{"compound": "CdSTe2Zn2", "space_group": "I-4m2", "method": "r²SCAN", "calculated band gap [eV]": 1.29}